Simulation summary

According to DFT-r2SCAN, Cu self-diffusion along the coincidence interface of Cu(111) with N-terminated TiN(111) (matched at 4:3 surface cells, rotated by 30°, TiN strained by -2.4% and -2.4%) (remark: this method missed its lab check; an idealized interface; may depend on the cell's width) has a Cu vacancy migration energy along [-101] of 0.48 eV, a Cu vacancy migration energy along [1-21] of 0.48 eV, a Cu self-interstitial Em ∥ [-101] of 0.08 eV and a Cu self-interstitial Em ∥ [1-21] of 0.08 eV.